[LAK on r2SCAN geometries] amorphous InGaZnO4 (cooled at 270 K/ps), 96 O atoms, defect-free, quenched sample 4 (remark: such values missed their lab check; a learned potential made the glass): average magnitude of the ¹⁷O quadrupole coupling constant C_Q over all O atoms = 3.28 MHz, site-averaged magnitude of the ¹⁷O NMR quadrupolar coupling C_Q (40 sites with 3 metal atoms in the first coordination shell) = 4.50 MHz, site-averaged magnitude of the ¹⁷O NMR quadrupolar coupling C_Q (55 sites with 4 metal atoms in the first coordination shell) = 2.42 MHz
[r2SCAN+rVV10 on rev-vdW-DF2 geometries] OH-terminated α-Al2O3(0001) with a bridging OH density of 15.3 nm⁻², ordered monolayer of the silanetriol C11H26O3Si (O-H* + R-Si(OH)3 → O-Si(OH)2R* + H2O, R = undecyl) (remark: not checked against measurements; the silanes aren't cross-linked; a small difference, which magnifies errors): grafting energy per additional molecule between grafting densities of 3.41 and 5.11 nm⁻² (negative = favourable) = 0.0 eV